Calculated properties

HSE gives V_Si near the interface of HfO2-capped SiO2 on Si(001) (7.2 Å into the Si from interface 1, the upper (001) face of Si against SiO2, at a site bonded to 4 Si) (remark: one site in one model; a nearby site is lower; a lower state of another sort isn't counted; the defect moves or rebonds away from this site; this method missed its lab check) a defect level (0/-1) above E_V of silicon of 0.52 eV, a separation of the Si conduction-band bottom from the 0/-1 charge-state transition level, E_CBM − ε of 0.61 eV, a trap energy E_T − E_V for the 0/-1 transition, with respect to the a-SiO2 valence band of 4.49 eV, a (0/-1) charge transition level below the CBM of amorphous SiO2 of 2.98 eV, a trap energy E_T − E_V for the 0/-1 transition, with respect to the a-HfO2 valence band of 3.74 eV and a (0/-1) charge transition level below the CBM of amorphous HfO2 of 1.82 eV.